Calculated properties

Calculations on monoclinic BiZnAg (space group C2/m, no. 12) with DFT (PBEsol) yield an elastic Debye temperature of 169.5 K.